DFT results

Compound	Case	Functional	Remark	Result
bare InSb(110) surface	reaction AsH3(g) → AsH2* + H* (dissociative adsorption; AsH2 goes to the In atom and H to the Sb atom) at two bonded surface atoms (bare In and bare Sb), surface supercell of 1.80 nm²	HSE06-D3(BJ)//r2SCAN+rVV10	not checked against measurements	adsorption energy before reaction (negative if bound) -0.73 eV; reaction energy (from the separated reactants to the product) -0.31 eV; reaction energy (from the separated reactants to the product, at the best site found) -0.65 eV
a free-standing (-111) film of 6 cation layers cut from monoclinic (P21/c) ZrO2	bare, doped with 1 Ba for Zr and 1 O vacancy per 44 Å² cell, dopants in the outermost cation layer	LDA on r2SCAN+rVV10 geometries	not checked against measurements	solution energy (taking up rock-salt BaO and giving off monoclinic ZrO2) -1.238 eV per Ba; change on doping in the vacuum-level step (face near the dopants minus far face) -1.71 eV